Crystal & Symmetry & Case & Functional & Remark & Result \\
\hline
Si–Si cleavage through H$_3$PO$_4$-assisted water attack on SiHF$_2$-SiH$_3$ (a molecular model of silicon) in aqueous solution & - & extra explicit waters: 3, etchant: 1 M, mechanism: associative & ωB97M-V/SMD//B3LYP-D4 & this method missed its lab check & Δ‡G at 25 °C (greatest increase from the reactants or any preceding local minimum) 101.0 kJ mol⁻¹; log10 of the per-bond transition state theory rate in s⁻¹ at 25 °C in 1 M etchant -4.9; log_10 of the per-bond second-order Eyring rate constant (M⁻¹ s⁻¹) at 25 °C in the dilute limit -4.9 \\
zinc(II) sulfide & No. 216 & Zn-site Mg in the core of the 30° Zn-core Shockley partial, Burgers vector 1/6⟨112⟩, line along ⟨110⟩, glide plane (111), core structure: glide set, unreconstructed, one defect per 15.2 Å of line & r2SCAN meta-GGA & this method missed its lab check in Si & defect–dislocation interaction energy, attraction counted as positive, Fermi energy 0.99 eV above the valence band edge 0.09 eV; defect–dislocation interaction energy, attraction counted as positive, Fermi energy 1.88 eV above the valence band edge 0.12 eV \\
reaction SiCl* → Cl* + Si* on Ru/Si-terminated CsCl-type RuSi(110) precovered with 14.4 Si per nm² & - & surface cell area 0.97 nm² & rev-vdW-DF2 & not checked against measurements; the surface itself rearranges; an adsorbed state may be short-lived & energy of reaction with all species adsorbed separately 0.03 eV \\
gaseous SnMe2Br2 & - & name: dibromodimethyltin & binary-encounter-Bethe (BEB) theory on G0W0 levels//ωB97X-D3(BJ) & not checked against measurements & total ionization cross section at an incident electron energy of 12 eV 0.967 Å²; total ionization cross section at an incident electron energy of 15 eV 3.77 Å²; total ionization cross section at an incident electron energy of 20 eV 8.62 Å²; total ionization cross section at an incident electron energy of 30 eV 14.6 Å²; total ionization cross section at an incident electron energy of 50 eV 18.6 Å²; total ionization cross section at an incident electron energy of 70 eV 18.9 Å² \\
α-aluminium oxide & - & Cu$_\text{i}$, charge state +2, 1 unpaired electron, free-carrier scattering neglected, directionally averaged & HSE06 (partly with r2SCAN force constants) + T-matrix and Boltzmann transport & the same calculation in r2SCAN missed its lab check on dopants that give free carriers; the defect's scattering is probably a little low; leaves out scattering by the defect's spin or reorientation & lattice thermal conductivity (LTC) with 1 × 10^17 defects/cm^3 at room temperature 37.3 W/(m K); k$_L$ (300 K, defect conc. 1e18 cm⁻³) 37.1 W/(m K); κ$_{ph}$ (T = 300 K, n$_{def}$ = 1 × 10¹⁹ cm⁻³) 35.5 W/(m K); 300 K lattice thermal conductivity at a defect density of 1E20 cm-3 26.4 W/(m K); κ$_L$ at room temperature with 1 × 10²¹ defects/cm³ 12.5 W/(m K) \\
interstitially incorporated Co in amorphous LaAlO$_3$ & - & net charge 0, mean of per-cell minimum-energy sites & r2SCAN meta-GGA & this method missed its lab check; a learned potential made the glass & NN distance around Co 1.85 Å \\
zirconium orthosilicate & No. 141 & La$_\text{Zr}$ & HSE06 hybrid DFT & - & shortest La–O bond length, q = +1 2.28 Å; lanthanum displacement from the lattice site in the +1 charge state 0.02 Å; shortest La–O bond length, q = -1 2.31 Å; lanthanum displacement from the lattice site in the -1 charge state 0.00 Å \\
initially bare hexagonal La$_2$O$_3$(0001) after adsorption of 11.6 HCl per nm² & - & reaction HCl(g) → HCl(surface, split or whole), 1.20 nm² surface cell & RPBE//r2SCAN+rVV10 & not checked against measurements; a rebuilt layer, which a real surface needn't reach & coverage-averaged reaction energy, 0 → this coverage -1.43 eV; average reaction energy from 7.5 per nm² to this coverage -1.04 eV \\
the reaction Co(tmeda)(CH3)Cl* + H* → Co(tmeda)Cl* + CH4* on Al/Co-terminated CoAl(110) & - & tmeda: tetramethylethylenediamine & RPBE//rev-vdW-DF2 & this method puts whole depositions too far uphill & energy of reaction with all species adsorbed separately -1.11 eV \\
the reaction CH3C(CH)N* → CH2C(CH)N* + H* on Co/Si-terminated CoSi2(110) & - & - & harmonic transition-state theory on r2SCAN+rVV10//rev-vdW-DF2 & the same calculation in rev-vdW-DF2 missed its lab check on barriers & log10 of the forward rate coefficient in s⁻¹ at 200 °C 3.3; log10 of the forward rate coefficient in s⁻¹ at 300 °C 4.9; log10 of the forward rate coefficient in s⁻¹ at 400 °C 6.1; log10 of the reverse reaction rate per site in s⁻¹ at unit coverages and 300 °C 3.0 \\
loss of one H atom from adsorbed HCOOH to the Mo(110) surface, leaving COOH* and H*, at a N(CH$_3$)$_2$ precoverage of 2.7 per nm² & - & surface cell area 1.12 nm² & rev-vdW-DF2 & this method missed its lab check on clean surfaces' barriers & forward barrier E$_a$,fwd, referenced to the adsorbed reactant 0.31 eV; E$_a$,rev (from separately adsorbed products) 0.99 eV; change in transition-state energy from the clean surface, with both energies relative to the gas 0.01 eV \\
amorphous In-Zn oxide (In:Zn = 1:2) & - & Zn atom (bonded to 4 O; 2.51 Å from the defect) at interstitial H (charge +1; as a hydroxyl; nearest metals Zn at 2.4 Å, Zn at 2.5 Å, Zn at 2.5 Å, In at 2.6 Å and Zn at 2.6 Å) & LAK on r2SCAN geometries & such values missed their lab check; a learned potential made the glass & zinc-67 quadrupolar coupling C_Q -20.6 MHz \\